DFT results

## CuInSeS (space group Cc), (110) surface
HSE06, as a correction to r2SCAN results
ionization energy of the lowest-energy surface (HSE06): 5.77 eV
electron affinity (EA) from the HSE06 hybrid functional: 4.70 eV

## Cs4Ca3Cl10 (space group No. 139)
r2SCAN+rVV10 results
bulk elastic modulus: 25 GPa